Calculated properties

(001) LiSi2B surface (P4_2/nmc), terminated by Li over Si, from the bulk band edges by HSE => electron affinity 2.80 eV
RuAsSe (P2_1), H_i center, growth conditions giving the lowest defect formation energy by r2SCAN with HSE06 band edges => formation energy with Fermi level in mid gap 1.40 eV
CdBeTe2 (I-42d), Te_i center by r2SCAN+rVV10 with HSE06 band edges => emission width at 300 K (electron capture at charge +1) 0.22 eV
(100) SmVO3 surface (Pnma), terminated by 2 O over Sm, from the bulk band edges by HSE (remark: 4f levels left out) => ionization energy 5.13 eV
(100) half-Heusler YPdSb surface, terminated by YSb over Pd, from the bulk band edges by r²SCAN => ionization energy 3.37 eV
AgZn2AlSe4 (I-42m), Vac_Al center by HSE (remark: further charges may be stable) => transition level above valence band (-2/-3) 1.73 eV, transition level below conduction band (-2/-3) 0.48 eV
(100) MnIr6Al5 surface (Cmmm), terminated by MnIr6Al5 over MnIr6Al5 by r²SCAN => surface energy 2.28 J/m2
InxGa1−xSe (x = 0.75) (P-6m2), configurationally random alloy by r2SCAN+rVV10 => mixing energy 9.2 meV/atom, interaction parameter 0.098 eV per shared site, density 5.36 g/cm³, volume above Vegard's law 0.3 %
(0001) CoNb4S8 surface (P6_3/mmc), terminated by half a plane of Co over 4 S by r²SCAN => work function 5.00 eV
α-V2O5 (Pmmn), interstitial H, in the growth that favours it most by r2SCAN+rVV10 with HSE06 band edges => formation energy with Fermi level at valence band top (charge +1) -2.25 eV, formation energy with Fermi level at valence band top (charge 0) 0.19 eV
C8H8O2 (P2_1/c), Cl_O center, 4e site (0.11, 0.05, 0.87) by HSE => transition level above valence band (+1/0) 2.15 eV, transition level below conduction band (+1/0) 1.54 eV
CuHgSCl (Pmma), (010) surface, ending in CuCl over HgS, from the bulk band edges by r2SCAN+rVV10 => electron affinity 4.72 eV
melilite-type Ba2CoSi2O7 by r2SCAN+U => energy of formation -3.00 eV/atom
(11-1) CuGaSeS surface (Cc), terminated by Cu over S and Cu, from the bulk band edges by HSE => ionization energy 5.63 eV
α-Al2O3 (R-3c), F_O–Zr_Al pair by HSE (remark: some electrons of F_O–Zr_Al(-3) may be the host's own) => net spin moment (charge -3) 1 μB
(010) SrZn2F6 surface (C2/m), terminated by SrZn2F6 over SrZn2F6, from the bulk band edges by r²SCAN => ionization energy 7.55 eV